First-principles data

Calculations on CuSeCl in #64 with r2SCAN+rVV10 yield a formation energy from the elements of -0.40 eV atom⁻¹.
Calculations on AlK$_2$RbAs$_2$ in #72 with r2SCAN+SOC yield a r²SCAN bandgap including SOC of 0.84 eV.
With r²SCAN, we obtain for BaCu2Ga5 in Immm a colour parameter L* of 85, a colour parameter a* of 0.00, a b* (CIELAB color) of 0.00 and a chroma (C*$_{ab}$) of 0.00.
Calculations on TiRuGe in P-62m with r²SCAN yield a single-crystal elastic constant C11 of 326 GPa, a single-crystal elastic constant C12 of 154 GPa, a single-crystal elastic constant C13 of 150 GPa, a single-crystal elastic constant C33 of 259 GPa and a single-crystal elastic constant C44 of 89.8 GPa.